formula	symmetry	system	theory	remark	result	experiment
LN-type zinc metatitanate	-	Mn on the Zn site, 25% Mn	DSH	-	computed widest band gap in the vicinity of the Fermi level 4.405 eV; computed occupied-unoccupied gap 4.405 eV; total spin moment per cell 5 μ_B; highest spin magnetic moment among all atomic sites 4.626 μ_B	undoped ZnTiO3 (R-3): band gap = 3.1 eV
ilmenite magnesium titanate	-	Rh on the Ti site, 1 in 8	PBEsol0	doubtful	computed widest band gap in the vicinity of the Fermi level 2.568 eV	undoped MgTiO3 (geikielite, R-3): band gap = 3.7 eV
LuScO3	P63/mmc	-	DD-RSH-CAM	-	computed widest band gap in the vicinity of the Fermi level 6.341 eV; computed occupied-unoccupied gap 6.341 eV	-
YGaI4	C2/m, #12	neutral Y on the Ga site, 36-atom cell	HSE06 hybrid DFT	doubtful	computed widest band gap in the vicinity of the Fermi level 1.790 eV; total spin moment per cell 2 μ_B; highest spin magnetic moment among all atomic sites 0.381 μ_B	-